Calculated properties

r²SCAN on r²SCAN+rVV10 geometries gives a surface Ti atom (bonded to 5 O, and to O of the adsorbate; 1.3 Å below the adsorbate-free surface's top heavy atom; one of 2 alike) beside reacted hexafluoroacetylacetone (enol) (split into C5HF6O2 (on Ti) and H (on O)) on bare rutile TiO2(110) (coverage 0.87 per nm²) (remark: other products may be lower; less sure, as electrons probably drifted into a level that the hole pulls down) a Bader charge of Ti (with the core hole, counting its charge) of 2.12 e.